Calculated properties

Mn$_2$ZrTaO$_8$ [Cmmm, no. 65]; r²SCAN+U; magnitude of m$_s$(Mn) with SOC 3.08 μ_B
NbWCr$_2$ [Fm$\bar{3}$m, no. 225]; DFT-r2SCAN; μ_0M_s 0.13 T; spin polarization P at the Fermi energy -2 %
tripotassium phosphate [Pnma, no. 62]; DFT-r2SCAN; phosphorus electric field gradient (V$_{zz}$) 0.47 ×10²¹ V/m²; asymmetry parameter of the electric field gradient at P 0.84
KAcSiS$_4$ [P2$_1$/m, no. 11]; r²SCAN+rVV10; per-atom electron population of the occupied K(3p) states 6.0; potassium 3p band centre (filled states only, valence band top at zero) -12.76 eV; per-atom electron population of the occupied Ac(6d) states 1.7; per-atom electron population of the occupied Ac(5f) states 0.5; actinium 5f band centre (filled states only, valence band top at zero) -2.83 eV; per-atom electron population of the occupied Si(3p) states 2.2
ordered Zr$_{0.5}$Ti$_{0.5}$Sb$_{0.5}$As$_{0.5}$ [P$\bar{3}$m1, no. 164]; DFT-r2SCAN; ε$_2$ at 3 eV excluding the intraband (Drude) term 16; ε$_2$ at 5 eV excluding the intraband (Drude) term 9.2
RbPbCuCl$_5$ [C2/c, no. 15]; r²SCAN+U+rVV10; copper electric field gradient (V$_{zz}$) -16.1 ×10²¹ V/m²; asymmetry parameter of the electric field gradient at Cu 0.03; modulus of the copper nuclear quadrupole coupling e²Qq/h 85.9 MHz; highest Cu NQR frequency 42.9 MHz
Mn$_3$PtO$_8$ [R$\bar{3}$m, no. 166]; r²SCAN+U+rVV10; stiffness matrix element C$_{11}$ 345 GPa; stiffness matrix element C$_{12}$ 76.0 GPa; stiffness matrix element C$_{13}$ 27.4 GPa; stiffness matrix element C$_{33}$ 51.4 GPa; stiffness matrix element C$_{44}$ 15.1 GPa; stiffness matrix element C$_{14}$ 3.6 GPa
Zr3Ir2Au3 [P-62m]; DFT-r2SCAN; total DOS at the Fermi energy calculated with SOC 0.50 per eV per atom
NpPS [Cm, no. 8]; DFT-r2SCAN; plasma frequency 1.27 eV; root-mean-square Fermi velocity 2.66 ×10⁵ m/s; figure of merit ρ$_{0λ}$ 91.6 ×10⁻¹⁶ Ω m²; lowest Drude plasma frequency 0.29 eV; Drude plasma energy (maximum over directions) 1.64 eV; resistivity scaling figure of merit ρλ for the best axis 59.5 ×10⁻¹⁶ Ω m²
Pd6CuGa [P4/mmm]; DFT-r2SCAN; distance between nearest palladium atoms 2.72 Å; Pd–Cu nearest-neighbor distance 2.73 Å; Pd–Ga nearest-neighbor distance 2.73 Å
Ba2Au4ZnGe3 [P-4m2]; DFT-r2SCAN; electronic DOS at the Fermi energy 0.39 per eV per atom
C16H22O10Pb2 [P-1]; DFT-HSE06; calculated minimum vertical gap between the valence and conduction bands 4.55 eV; calculated band-gap energy (incl. SOC) 4.14 eV; calculated minimum direct band gap with spin-orbit coupling 4.16 eV